Computed values

r²SCAN gives Ba2CdPuO6 (P21/c) an electron effective mass mn* (density of states) of 16 m_e, an effective density of states in the conduction band at 300 K of 1.6e+21 cm^-3, an E(next same-spin CB) − E(lowest CB) of 0.00 eV, an effective mass of a hole (m*h) of 18 m_e, a hole DOS effective mass of 8.7 m_e and a hole effective density of states (Nv) at 300 K of 6.4e+20 cm^-3.